* Rb$_2$CdO$_2$ (space group Pbcn, no. 60): DFT-PBE volume 22 Å^3/atom
* MnNi3H2 (space group P4/mmm): DFT-r2SCAN volume 8 Å^3/atom
* WMn$_2$Co$_4$Ge (space group P4/mmm, no. 123): DFT-r2SCAN volume 12 Å^3/atom
* Cs$_5$AuP$_2$ (space group R$\bar{3}$m, no. 166): r2SCAN+rVV10 volume 37 Å^3/atom
* perovskite KUO$_3$: DFT-HSE06 volume 16 Å^3/atom
* GdThPd$_2$ (space group Amm2, no. 38): DFT-r2SCAN volume 24 Å^3/atom
* NO$_3$Br (bromine nitrate) (space group Pnma, no. 62): r2SCAN+rVV10 volume 17 Å^3/atom
* Ba$_3$Mn$_2$Ni$_4$P$_6$ (space group I4/mmm, no. 139): DFT-r2SCAN volume 19 Å^3/atom
* AlVO$_3$ (space group C2/m, no. 12): DFT-PBE volume 11 Å^3/atom
* Si$_2$H$_6$Te (disilyl telluride) (space group Pmn2$_1$, no. 31): r2SCAN+D4 volume 17 Å^3/atom
* CoAlO$_3$ (space group R$\bar{3}$, no. 148): DFT-r2SCAN volume 9 Å^3/atom
* Cr3MnB2 (space group Fmm2): DFT-r2SCAN volume 9 Å^3/atom